Computed values

When a-Al$_{19.6}$Hf$_{12}$Si$_{6}$O$_{56.1}$N$_{6.2}$ is calculated with r2SCAN (remark: a learned potential made the glass), the static dielectric constant is 11.651.
We ran r2SCAN on a-Ti$_{24.7}$Nb$_{5.1}$Ta$_{2.2}$O$_{67.9}$ (remark: a learned potential made the glass) and found that its static dielectric constant is 29.347.
When a-Al$_{2}$O$_{3}$ is calculated with r2SCAN (remark: a learned potential made the glass), the static dielectric constant is 7.95 and the ε$_{∞}$ is 2.79.
We ran r2SCAN on a-ZTO (Sn:Zn = 53:47) (remark: a learned potential made the glass) and found that its static dielectric constant is 14.836.